Simulation summary

CaNi2Zn3 (P6/mmm) by r2SCAN → volume per atom 15.4 A^3/atom